Simulation summary

We ran DFT-HSE06 on Al on Hf's site next to La on Hf's site in HfZrO4 (Pc) (polar orthorhombic phase, Hf and Zr in alternate (001) planes, charge -1, spin 1/2, about C1 symmetry, nucleus: La with 8 O at 2.21 to 2.95 Å, part of the defect, 2.6 Å from the atom with the most spin) (remark: this charge is never the stable one; the isotropic part lacks core polarization) and found that its ¹³⁹La isotropic hyperfine coupling constant is 35.8 MHz and its ¹³⁹La dipolar hyperfine term A_dip (A∥ = A_iso + 2A_dip) is 16.0 MHz.

We ran RPBE//rev-vdW-DF2 on the reaction 1/2 [ScBr3]2(g) + 7/2 Si2Cl6(g) → ScSi(s) + 3 SiBrCl3(g) + 3 SiCl4(g) (remark: this method missed its lab check, putting depositions too far uphill) and found that its electronic reaction energy ΔE_r is 1.23 eV, its reaction Gibbs energy at 200 °C with all gaseous species at partial pressures of 1 bar is 0.07 eV, its reaction Gibbs energy at 300 °C with all gaseous species at partial pressures of 1 bar is -0.14 eV and its reaction Gibbs energy at 400 °C with all gaseous species at partial pressures of 1 bar is -0.35 eV.